Computed values

At the r2SCAN+rVV10 level, a sodium adatom on platinum (111) (remark: the program warned about an electronic state) shows a closest Pt separation at the diffusion saddle point (lowest-barrier hop) of 2.84 Å, a height above the topmost atom of the clean surface at the saddle point of the lowest-barrier hop of 2.46 Å, a Bader charge at the saddle point for the most favorable hop of 0.88 e and an adatom spin moment magnitude (Hirshfeld) at the lowest-barrier hopping saddle point of 0.00 μB.